First-principles data

At the DFT (PBE) level, LuHfHO3 (space group P21) shows a volume of 11.8 Å³/atom.
At the DFT (r2SCAN) level, TiGaGe (space group Fdd2) (no spin) shows a crystal density of 6.56 g/cc, a crystal binding energy relative to isolated atoms of 4.14 eV atom⁻¹ and a total density of states (TDOS) at E_F of 0.63 per eV per atom.